Formula  Symmetry  System  observed  Functional  Result
SiO2  Pccn  +2% (100) biaxial strain  unstrained SiO2 (amorphous, fused quartz): density 2200 kg/m³ (298 K)  r2SCAN  a-axis lattice constant 4.628 angstrom; unit-cell parameter b 8.226 angstrom; c lattice constant 8.760 angstrom; ρ_calc 2.393 g/cm^3; average nearest-neighbor distance 1.617 angstrom; shortest bond length from Si to its first coordination sphere 1.613 angstrom
ScInO3  P63/mmc  at 3 GPa  -  PBEsol  a-axis lattice constant 3.464 angstrom; c lattice constant 12.11 angstrom; ρ_calc 5.483 g/cm^3; average nearest-neighbor distance 2.091 angstrom; shortest bond length from O to its first coordination sphere 2.000 angstrom; longest O bond length in the first coordination shell 2.191 angstrom
ordered W0.5Mo0.5O3  I4/mmm  under 7.5 GPa  -  PBEsol  a-axis lattice constant 5.317 angstrom; c lattice constant 15.05 angstrom; ρ_calc 5.865 g/cm^3; average nearest-neighbor distance 1.866 angstrom; shortest bond length from O to its first coordination sphere 1.859 angstrom; longest O bond length in the first coordination shell 1.907 angstrom
AuSi4  Ccce  -  -  PBEsol  a-axis lattice constant 5.591 angstrom; unit-cell parameter b 10.14 angstrom; c lattice constant 5.638 angstrom; ρ_calc 6.430 g/cm^3; average nearest-neighbor distance 2.450 angstrom
Al4SnO8  C2/m  +0.75% (001) biaxial strain  -  PBEsol  a-axis lattice constant 11.76 angstrom; unit-cell parameter b 3.031 angstrom; c lattice constant 9.357 angstrom; ρ_calc 4.220 g/cm^3; average nearest-neighbor distance 1.831 angstrom; shortest bond length from Al to its first coordination sphere 1.770 angstrom
Cu2Ag5In3  Pm  under 6 GPa  -  PBE  a-axis lattice constant 6.584 angstrom; unit-cell parameter b 3.003 angstrom; c lattice constant 9.222 angstrom; ρ_calc 9.416 g/cm^3; average nearest-neighbor distance 2.713 angstrom; shortest bond length from Cu to its first coordination sphere 2.635 angstrom
TiSiO4  Cmmm  -0.75% (001) biaxial strain  -  PBEsol  a-axis lattice constant 6.192 angstrom; unit-cell parameter b 6.247 angstrom; c lattice constant 2.798 angstrom; ρ_calc 4.294 g/cm^3; average nearest-neighbor distance 1.818 angstrom; shortest bond length from O to its first coordination sphere 1.792 angstrom
NiCu3  C2/m  +1.5% (001) biaxial strain  -  PBEsol  a-axis lattice constant 8.411 angstrom; unit-cell parameter b 2.543 angstrom; c lattice constant 4.266 angstrom; ρ_calc 9.266 g/cm^3; average nearest-neighbor distance 2.476 angstrom; shortest bond length from Cu to its first coordination sphere 2.470 angstrom
Ba2TiPbO6  Amm2  +2.4% (100) biaxial strain  -  PBEsol  a-axis lattice constant 7.993 angstrom; unit-cell parameter b 6.062 angstrom; c lattice constant 6.129 angstrom; ρ_calc 6.998 g/cm^3; average nearest-neighbor distance 2.120 angstrom; shortest bond length from Ti to its first coordination sphere 1.817 angstrom
TiW  R-3m  -  -  r2SCAN  a-axis lattice constant 2.851 angstrom; c lattice constant 14.06 angstrom; ρ_calc 11.66 g/cm^3; average nearest-neighbor distance 2.851 angstrom
In2Ga6Te3Se5  P3m1  -  -  r²SCAN+D3(BJ)  a-axis lattice constant 3.945 angstrom; c lattice constant 33.19 angstrom; ρ_calc 5.293 g/cm^3; average nearest-neighbor distance 2.532 angstrom; shortest bond length from Se to its first coordination sphere 2.516 angstrom; longest Se bond length in the first coordination shell 2.628 angstrom
Cs2SiF6  Fm-3m  under 5 GPa  Cs2SiF6 (K2PtCl6 type, Fm-3m) at ambient pressure: a = 8.87 Å  PBEsol  a-axis lattice constant 8.371 angstrom; ρ_calc 4.619 g/cm^3; average nearest-neighbor distance 1.995 angstrom; shortest bond length from Cs to its first coordination sphere 2.984 angstrom; longest Cs bond length in the first coordination shell 2.984 angstrom; volume strain εV -14.94 %
rutile NbO2  P4_2/mnm  -  a = 4.84, c = 2.99 Å (rutile type, powder), density 5.9 g/cm³ (rutile type)  PBEsol  a-axis lattice constant 4.920 angstrom; c lattice constant 2.885 angstrom; ρ_calc 5.940 g/cm^3; average nearest-neighbor distance 2.011 angstrom
ZnB2CSi  Pmn2_1  under 1.5 GPa  -  PBEsol  a-axis lattice constant 2.788 angstrom; unit-cell parameter b 10.48 angstrom; c lattice constant 4.119 angstrom; ρ_calc 3.506 g/cm^3; average nearest-neighbor distance 1.838 angstrom; shortest bond length from B to its first coordination sphere 1.572 angstrom
BeZnSnGeP4  I-4  -  -  PBEsol  a-axis lattice constant 5.398 angstrom; c lattice constant 10.76 angstrom; ρ_calc 4.128 g/cm^3; average nearest-neighbor distance 2.253 angstrom; shortest bond length from Be to its first coordination sphere 2.164 angstrom; longest Be bond length in the first coordination shell 2.164 angstrom
TaMoS4  Pm  -1.2% (001) biaxial strain  -  PBE+D3(BJ)  a-axis lattice constant 5.547 angstrom; unit-cell parameter b 3.196 angstrom; c lattice constant 6.182 angstrom; ρ_calc 6.441 g/cm^3; average nearest-neighbor distance 2.414 angstrom; shortest bond length from Mo to its first coordination sphere 2.408 angstrom
ordered Hf0.25Ti0.75Si  Pmmm  -  -  PBEsol  a-axis lattice constant 3.662 angstrom; unit-cell parameter b 4.267 angstrom; c lattice constant 7.610 angstrom; ρ_calc 6.066 g/cm^3; average nearest-neighbor distance 2.621 angstrom
Hg3ZnSe2TeS  Pm  +1% biaxial strain in the (001) plane  -  PBEsol  a-axis lattice constant 7.474 angstrom; unit-cell parameter b 4.318 angstrom; c lattice constant 7.393 angstrom; ρ_calc 7.296 g/cm^3; average nearest-neighbor distance 2.556 angstrom; shortest bond length from Te to its first coordination sphere 2.745 angstrom
α-Ti  -  +0.75% uniaxial strain parallel to [0001]  unstrained Ti (P63/mmc): density 4.5 g/cm³ (298 K); unstrained Ti (α, hP2, P63/mmc): a = 2.95, c = 4.684 Å (298 K)  PBEsol  a-axis lattice constant 2.894 angstrom; c lattice constant 4.623 angstrom; ρ_calc 4.741 g/cm^3; average nearest-neighbor distance 2.852 angstrom; shortest bond length from Ti to its first coordination sphere 2.852 angstrom; longest Ti bond length in the first coordination shell 2.894 angstrom
ordered Sn0.75Ge0.25O2  Pmmm  -  -  PBEsol  a-axis lattice constant 3.142 angstrom; unit-cell parameter b 6.608 angstrom; c lattice constant 6.673 angstrom; ρ_calc 6.672 g/cm^3; average nearest-neighbor distance 1.997 angstrom
Sr2RuTaO6  P4/mmm  -  -  PBEsol  a-axis lattice constant 3.976 angstrom; c lattice constant 7.895 angstrom; ρ_calc 7.362 g/cm^3; average nearest-neighbor distance 2.106 angstrom; shortest bond length from Sr to its first coordination sphere 2.652 angstrom; longest Sr bond length in the first coordination shell 2.960 angstrom
ZrMoTe4  P2/m  -  -  rVV10  a-axis lattice constant 6.566 angstrom; unit-cell parameter b 3.799 angstrom; c lattice constant 6.810 angstrom; ρ_calc 6.820 g/cm^3; average nearest-neighbor distance 2.831 angstrom; β angle of the conventional unit cell 90.40 °
ZrPdS4  P2/m  +1.2% (100) biaxial strain  -  rVV10  a-axis lattice constant 5.597 angstrom; unit-cell parameter b 3.714 angstrom; c lattice constant 6.117 angstrom; ρ_calc 4.257 g/cm^3; average nearest-neighbor distance 2.499 angstrom; shortest bond length from Pd to its first coordination sphere 2.471 angstrom
L11 NiCu  -  -  -  LDA  a-axis lattice constant 2.441 angstrom; c lattice constant 12.05 angstrom; ρ_calc 9.791 g/cm^3; average nearest-neighbor distance 2.441 angstrom; shortest bond length from Cu to its first coordination sphere 2.441 angstrom; longest Cu bond length in the first coordination shell 2.453 angstrom